First-principles data

| crystal | space group | system | method | remark | result | lab value |
|---|---|---|---|---|---|---|
| chalcopyrite AgInSe₂ | I4̄2d, tetragonal | - | DFT-r2SCAN | - | energy of formation -0.5 eV/atom | formation enthalpy -0.6265 eV/atom |
| Al₂SeS | - | 2D sheet, parallel-stacked bilayer, Se on top of Al | DFT-HSE06 | doubtful | ionization energy 6.4 eV | - |